Simulation summary

ordered Cs0.5Rb0.5CdP in P4mm, No. 99 (biaxial ε_∥ = +0.8%, (001) plane) was studied in hybrid DFT (HSE06), where its calculated smallest direct gap equals 1.236 eV, its energy relative to the unstrained cell equals 0.702 meV/atom and its mean in-plane stress, positive in tension equals 0.475 GPa. AlZr2N in R3m, No. 160 was studied in DFT (r2SCAN), where its density of states within about 0.2 eV of the Fermi level equals 0.393 states/eV per atom, its mean Fermi velocity equals 4.659 10⁵ m/s, its Drude plasma energy (mean over directions) equals 3.926 eV, its Drude plasma energy (in the basal plane) equals 4.304 eV, its Drude plasma energy (along c) equals 3.033 eV and its resistivity times mean free path, ρλ (mean over directions) equals 16.71 10⁻¹⁶ Ω m². Au2CuIr6Ta3 in Immm, No. 71 was studied in DFT (r2SCAN), where its density equals 19.57 g/cm³, its mean distance to the nearest neighbour equals 2.707 Å, its lattice constant a equals 4.039 Å, its lattice constant b equals 7.473 Å, its lattice constant c equals 12.11 Å and its mean distance from Cu to its 12 nearest neighbours equals 2.744 Å. PdHf3 in P4/mmm, No. 123 was studied in hybrid DFT (HSE06), where its density of states within about 0.2 eV of the Fermi level equals 0.831 states/eV per atom and its mean Fermi velocity equals 3.389 10⁵ m/s. TiMo3 in P4/mmm was studied in AM05, where its density of states within about 0.2 eV of the Fermi level equals 0.757 states/eV per atom, its mean Fermi velocity equals 5.742 10⁵ m/s and its energy relative to the Immm structure equals 35.05 meV/atom. Within PET-OMat-S (machine-learned potential), Ca3CoC4 in C2/m (-0.5% biaxial strain in the (100) plane) (remark: doubtful: it relaxed to a cell whose proportions differ from the given one's by over 8%) is found to have a volume of 15 Å³/atom. Within hybrid DFT (HSE06), BaKI3 in Cmcm, No. 63 is found to have a calculated band gap of 4.6 eV. Zn3Hg2Pb2Te7 in R3m, No. 160 was studied in hybrid DFT (HSE06), where its density equals 6.353 g/cm³, its mean distance to the nearest neighbour equals 2.799 Å, its lattice constant a equals 4.508 Å, its lattice constant c equals 84.86 Å and its mean distance from the Pb site to its 4 nearest neighbours equals 3.153 Å. Within WC, Zn4Pt3Rh in P4/mmm, No. 123 ([100]–[001] shear strain: +3%) is found to have a density of states within about 0.2 eV of the Fermi level of 0.220 states/eV per atom. Within SCAN+rVV10, HfLiSe2 in P-3m1, No. 164 is found to have a volume of 19 Å³/atom. Within DFT (r2SCAN), CaFe2O4-type In2SrO4 (biaxial ε_∥ = -2%, (010) plane) is found to have an energy relative to the unstrained cell of 8.865 meV/atom and a mean in-plane stress, positive in tension of -5.475 GPa. Within r²SCAN+D4, K2NiF4-type Ca2SiO4 in I4/mmm, No. 139 (uniaxially strained by +2.4% along [110]) is found to have a static dielectric constant of 16.